Calculated properties

[PBEsol] isolated Ir adatom on Cu(100) under 3% biaxial compressive strain (remark: not checked against measurements): hopping diffusion barrier in the easiest direction = 1.069 eV, barrier for exchange with a surface atom = 0.851 eV
[r²SCAN+rVV10] individual Rh ad-atom on Rh(111) whose topmost layer has one in four atoms replaced by Zn (remark: not checked against measurements; the slab's magnetism may be an artefact; the added element's arrangement is assumed): hopping diffusion barrier in the easiest direction = 0.338 eV
[RPBE] single H adatom on the Ir(111) surface (remark: the same calculation in r2SCAN+rVV10 missed its lab check on barriers): hopping diffusion barrier in the easiest direction = 0.162 eV
[r²SCAN+rVV10] single Cl adatom on the W(110) surface (remark: this method missed its lab check on barriers): hopping diffusion barrier in the easiest direction = 0.220 eV